First-principles data

Within r2SCAN, TlAg2SrF8 (P2/m, No. 10) is found to have an average spin moment m_s per Ag site including the moments it induces of 0.50 μB.
MnAl2Te4 (I-4, No. 82) was studied in r²SCAN+rVV10, where its average spin moment m_s per Mn site including the moments it induces equals 5 μB.
Within r²SCAN+U+rVV10, CsTl2TiI6 (P1, No. 1) is found to have an average spin moment m_s per Ti site including the moments it induces of 1 μB.
Na2Cr2TiS6 (C2/m, No. 12) was studied in r2SCAN, where its average spin moment m_s per Cr site including the moments it induces equals 3 μB.
CeCoFe2O6 (Pnn2, No. 34) was studied in r2SCAN, where its average spin moment m_s per Co site including the moments it induces equals 3.03 μB.
Within r²SCAN+U, La2ZnMoO6 (P-1, No. 2) is found to have an average spin moment m_s per Mo site including the moments it induces of 2 μB.
NiSnF6 (C2/m, No. 12) was studied in r²SCAN+U, where its average spin moment m_s per Ni site including the moments it induces equals 2 μB.
Within r²SCAN+U, Ba2ScMoO6 (P42/mnm) is found to have an average spin moment m_s per Mo site including the moments it induces of 1 μB.
Within r²SCAN+U, LiFeGe2O6 (C2/c, No. 15) is found to have an average spin moment m_s per Fe site including the moments it induces of 5 μB.
WFeAl (I4mm, No. 107) was studied in r2SCAN, where its average spin moment m_s per Fe site including the moments it induces equals 1.29 μB.
ScMn4P2 (P4_2/mnm, No. 136) was studied in r2SCAN, where its average spin moment m_s per Mn site including the moments it induces equals 2.65 μB.
Mg3NiCl8 (R-3m) was studied in r²SCAN+U+rVV10, where its average spin moment m_s per Ni site including the moments it induces equals 2 μB.
Within r²SCAN+U, NiFe2(PO4)2 (P21) is found to have an average spin moment m_s per Ni site including the moments it induces of 2 μB.
HgTi2I6 (C2/m, No. 12) was studied in r²SCAN+U+rVV10, where its average spin moment m_s per Ti site including the moments it induces equals 1 μB.
Within r²SCAN+U, Fe(BF4)F (C2/c, No. 15) is found to have an average spin moment m_s per Fe site including the moments it induces of 4 μB.
Ta4FePt (P4/mcc, No. 124) was studied in r2SCAN, where its average spin moment m_s per Fe site including the moments it induces equals 0.76 μB.
Sr3OsN3 (P6_3/m, No. 176) was studied in r2SCAN, where its average spin moment m_s per Os site including the moments it induces equals 1.91 μB.
SrVRuAs2 (I-4m2, No. 119) was studied in r2SCAN (remark: With all its spins parallel, the crystal lies 24 meV per spin above this order in r2SCAN, which is far more than in the model. So its spins don't follow the model, and none of these values can be relied on), where its average spin moment m_s per V site including the moments it induces equals 1.15 μB.
CoZnGa (Pmmm, No. 47) was studied in r2SCAN (remark: With all its spins parallel, the crystal lies 36 meV per spin above this order in r2SCAN, which is far less than in the model. So its spins don't follow the model, and none of these values can be relied on), where its average spin moment m_s per Co site including the moments it induces equals 0.79 μB.
Within r2SCAN, BaAg2CrS4 (I-42m, No. 121) is found to have an average spin moment m_s per Cr site including the moments it induces of 2 μB.
InTiVF6 (C2/c) was studied in r²SCAN+U, where its average spin moment m_s per Ti site including the moments it induces equals 1 μB and its average spin moment m_s per V site including the moments it induces equals 3 μB.
Within r²SCAN+rVV10, C8H10FeO4 (P-1) is found to have an average spin moment m_s per Fe site including the moments it induces of 4 μB.
Within r²SCAN+U, Li5FeBr8 (Cmmm, No. 65) is found to have an average spin moment m_s per Fe site including the moments it induces of 5 μB.
hexagonal gadolinium trihydride (P-3c1, No. 165) was studied in r2SCAN, where its average spin moment m_s per Gd site including the moments it induces equals 7 μB.
LiGdS2 (R-3m, No. 166) was studied in r2SCAN, where its average spin moment m_s per Gd site including the moments it induces equals 7 μB.
Within r2SCAN, NiRh2Ir (Pmmm, No. 47) is found to have an average spin moment m_s per Ni site including the moments it induces of 1.01 μB.
Within r2SCAN, GaNb4Se4S4 (F-43m, No. 216) is found to have an average spin moment m_s per Nb site including the moments it induces of 0.21 μB.
Within r2SCAN, Ba4TiIrO8 (Cmmm, No. 65) is found to have an average spin moment m_s per Ir site including the moments it induces of 1 μB.
Within r2SCAN, La3Fe2Al3 (C2/m, No. 12) is found to have an average spin moment m_s per Fe site including the moments it induces of 1.83 μB.
Within r2SCAN, RaFe2Se4 (I4/m, No. 87) is found to have an average spin moment m_s per Fe site including the moments it induces of 3.94 μB.
CrMnFeGa (I-4m2, No. 119) was studied in r2SCAN, where its average spin moment m_s per Cr site including the moments it induces equals 3.32 μB, its average spin moment m_s per Mn site including the moments it induces equals 3.19 μB and its average spin moment m_s per Fe site including the moments it induces equals 2.3 μB.
NiAuF5 (C2/c, No. 15) was studied in r²SCAN+U, where its average spin moment m_s per Ni site including the moments it induces equals 2 μB.